| crystal | system | theory | WBI of the B–O bond to the leaving group | IAO charge on the central B atom [e] | net atomic charge of the leaving O from IAO population analysis [e] | B-F Wiberg bond order (new bond) |
|---|---|---|---|---|---|---|
| intermediate 2 of the aqueous B(OH)$_{2}$-OB(OH)$_{2}$ + HF reaction (B-O bond breaking, cluster model of B$_{2}$O$_{3}$) | 3 further explicit waters, etchant at 1 mol/L, associative path; at this point: adduct | ωB97M-V/SMD//B3LYP-D4 | 0.48 | 0.99 | -0.65 | 0.75 |